Computed values

We ran RPBE//rev-vdW-DF2 on the reaction SiHCl3* → SiHCl2* + Cl* on Si-terminated NbSi2(10-12) precovered with 3.9 N(CH3)2 per nm² (1.53 nm² cell) (remark: not checked against measurements; the surface itself rearranges; the layer rearranges into a higher form than its reference, and a lower one may exist) and found that its reaction energy (each species adsorbed separately) is 1.31 eV.
When the splitting of N2H4* into 2 NH2* on the molybdenum (321) facet bearing an acetylacetonate (acac) adlayer of 1.8 ligands per nm² (1.67 nm² cell, acac: acetylacetonate) is calculated with rev-vdW-DF2 (remark: not checked against measurements; the layer has a lower arrangement that the search missed), the reaction energy (each species adsorbed separately) is -3.46 eV.
We ran optB88-vdW//rev-vdW-DF2 on N2H4* → 2 NH2* on F-precovered Rh(111) (11.9 F/nm²) (supercell area of 1.01 nm²) (remark: not checked against measurements; the layer rearranges into a higher form than its reference, and a lower one may exist) and found that its reaction energy (each species adsorbed separately) is 0.75 eV.
We ran r²SCAN+rVV10//rev-vdW-DF2 on the surface step Ir(CH2CHCH2)2* + O* → Ir(CH2CHCH2)* + CH2CH(CH2)O* on the (100) face of iridium (remark: this method puts whole depositions too far uphill) and found that its reaction energy (each species adsorbed separately) is -0.05 eV.
We ran HSE06-D3(BJ)//r²SCAN+rVV10 on the etch step (*N)2(*NH)SiF + HF(g) + HF(g) → (*N)2SiF2···*NH2 + HF(g) (HF adding across the Si-N back bond (to *NH), with a second HF as the proton's relay) on β-Si3N4(0001) with 6.0 NH2 and 6.0 NH per nm² (1.50 nm² cell) (remark: not checked against measurements) and found that its reaction energy (from the separated reactants to the separated products) is 0.20 eV, its reaction energy (from the separated reactants to the adsorbed products, before desorption) is -0.49 eV and its desorption energy of the gaseous product is 0.69 eV.
We ran RPBE//r²SCAN+rVV10 on the reaction NH2* → NH* + H* (decomposition of an adsorbed fragment; the group's H moves to a surface N atom that is three or more bonds from its site, and its N atom bonds to a surface In atom that is two bonds from its site) at two bonded surface atoms (In-NH2 and N-H) on otherwise clean InN(10-10) surface (1.61 nm² supercell) (remark: not checked against measurements; the surface rearranged as it relaxed) and found that its reaction energy is 0.16 eV.
We ran RPBE//rev-vdW-DF2 on the reaction Si(CH3)2(CHCH2)* → Si(CH3)2* + CH2CH* on Al/Cu-terminated η2-CuAl(001) (axes b < c < a) (remark: not checked against measurements) and found that its reaction energy (each species adsorbed separately) is 0.69 eV.
When the reaction Si2H6* + Cl* → SiH3SiH2* + HCl* on Ni-terminated δ-Ni2Si(100) (axes b < a < c) precovered with 5.7 Cl per nm² (supercell area of 1.05 nm²) is calculated with rev-vdW-DF2 (remark: not checked against measurements; the layer rearranges into a higher form than its reference, and a lower one may exist; it may split as it lands; an adsorbed state may be short-lived; an adsorbate has partly split), the reaction energy (each species adsorbed separately) is -0.06 eV.
We ran rev-vdW-DF2 on NH2* → NH* + H* on Ru(10-15) at a NH precoverage of 8.9 nm⁻² (supercell area of 1.35 nm²) (remark: not checked against measurements; the layer rearranges into a higher form than its reference, and a lower one may exist) and found that its reaction energy (each species adsorbed separately) is 0.40 eV.
When the reaction SiH3CH3* → CH3* + SiH3* on Si-terminated CoSi2(111) precovered with 6.3 CH2CHCH2 per nm² (1.12 nm² cell) is calculated with r²SCAN+rVV10//rev-vdW-DF2 (remark: not checked against measurements; the surface itself rearranges; the layer rearranges into a higher form than its reference, and a lower one may exist; the search may have missed a lower arrangement of the layer), the reaction energy (each species adsorbed separately) is 1.02 eV.
When the CH3O* → HCHO* + H* step on a θ-CuAl2(101) slab with mixed Al/Cu termination is calculated with r²SCAN+rVV10//rev-vdW-DF2 (remark: not checked against measurements), the reaction energy (each species adsorbed separately) is 0.50 eV.
We ran RPBE//rev-vdW-DF2 on the dissociation of Si(CH3)3(OC(CH3)(CHC(CH3)(O)))* into acac* and Si(CH3)3* on the Pt(111) surface (acac: acetylacetonate) (remark: not checked against measurements) and found that its reaction energy (each species adsorbed separately) is 0.16 eV.